MACE-MPA-0 (machine-learned potential) gives In2Al5Sb7 (R3m) a lowest optical phonon frequency at Γ (imaginary shown as negative) of 24.00 cm⁻¹.

r²SCAN predicts that HfZr3Ta2N6 (C2) has an average DOS within approximately ±0.4 eV of the Fermi level of 0.342 states/eV per atom and a largest normal-mode wavenumber at the simulation cell's Brillouin-zone center of 574.2 cm⁻¹.

r²SCAN gives GaAl6P3As4 (C2/m) a Debye temperature from elastic wave velocities of 409.0 K.

SevenNet-0 (machine-learned potential) predicts that triclinic YAl₂ScO₆ (P1) has a lowest optical phonon frequency at Γ (imaginary shown as negative) of 93.45 cm⁻¹.

PET-OMat-S (machine-learned potential) gives rhombohedral NaScTe₂ (R3̄m) a lowest optical phonon frequency at Γ (imaginary shown as negative) of 87.85 cm⁻¹, a mean phonon thermal conductivity κph at a temperature of 300 K of 1.879 W/m-K, a lattice thermal conductivity perpendicular to the c axis at 300 K of 2.292 W/m-K, a c-axis phonon thermal conductivity κph at T = 300 K of 1.054 W/m-K and an isotropic average of the lattice thermal conductivity tensor at 300 K in the absence of isotopic disorder of 1.898 W/m-K.

PBEsol gives cubic NaAg₃ZrSe₄ (P4̄3m) a hole effective mass (harmonic mean over directions) of 0.604 m_e, a polycrystalline shear modulus in the Voigt-Reuss-Hill approximation of 10.26 GPa, an E_VRH of 28.13 GPa, a second-order elastic constant C11 of 60.22 GPa and a second-order elastic constant C12 of 24.04 GPa.

PBEsol+DMFT predicts that tetragonal CoNiAl₂ (P4/mmm) has a maximum PM-phase persistent d-shell moment of 0.220 Bohr magnetons, a largest instantaneous d-shell magnetic moment of 1.328 Bohr magnetons and a quasiparticle mass enhancement factor m*/mb of 1.335.

LDA gives Bi4Sb2S3 (P-3m1) a second-order elastic constant C13 of 34.40 GPa, a second-order elastic constant C33 of 58.05 GPa, a second-order elastic constant C44 of 41.59 GPa and a Hill-averaged Poisson ratio of 0.248.

PBEsol gives tetragonal ZrRuAu₂ (P4/mmm) an average DOS within approximately ±0.2 eV of the Fermi level of 0.175 states/eV per atom, an average vF of 3.922 10⁵ m/s, a polycrystalline shear modulus in the Voigt-Reuss-Hill approximation of 81.85 GPa, an E_VRH of 216.5 GPa, a second-order elastic constant C11 of 287.1 GPa and a second-order elastic constant C12 of 165.3 GPa.

PET-OMAD-S (machine-learned potential) predicts that tetragonal AgMg₂GaSe₄ (I4̄2m) has a volume per atom of 25.2 Å³ per atom.

r²SCAN predicts that hexagonal Mo₄ZnGaC₂ (P6̄m2) has a volume per atom of 13.2 Å³ per atom.

r²SCAN predicts that FrCsBaSrF6 (F-43m) has a largest normal-mode wavenumber at the simulation cell's Brillouin-zone center of 434.4 cm⁻¹.